Calculated properties

Measurements on InF3 (R-3c) find a formation enthalpy of -1189 kJ/mol.
Q: What does optB88-vdW give for InF₃ (R3̄c)?
A: The E_form is -2.63 eV atom⁻¹.

Experimentally, Cr2N (P-31m) has a formation enthalpy of -25.2 kcal/mol (298 K).
Task: estimate the PBEsol result for Cr2N (P-31m).
Answer: E_form -0.54 eV atom⁻¹

Experimentally, MnO (Fm-3m) has a formation enthalpy of -385.1 kJ/mol (cubic, 298 K).
Task: estimate the HSEsol result for rock-salt MnO (Fm3̄m).
Answer: E_form -1.97 eV atom⁻¹

When PbSiO3 (P2/c) is measured, the formation enthalpy is -1146 kJ/mol (monoclinic).
Task: estimate the optB86b-vdW result for alamosite (PbSiO₃).
Answer: E_form -2.28 eV atom⁻¹

Q: What does PBE+D3 give for CsCdAuS₂ (Cmme)?
A: The E_form is -0.73 eV atom⁻¹.

In experiments on RbClO3 (R3m), the formation enthalpy is -96.3 kcal/mol (298 K).
Q: What does PBE give for RbClO₃ (R3m)?
A: The E_form is -0.73 eV atom⁻¹.

Q: What does HSE06+D3 give for NaSmP₂S₆ (P2₁/c)?
A: The E_form is -1.11 eV atom⁻¹.

In experiments on USi3 (Pm-3m), the formation enthalpy is -31.6 kcal/mol (298 K).
Q: What does rVV10 give for USi₃ (Pm3̄m)?
A: The E_form is -0.29 eV atom⁻¹.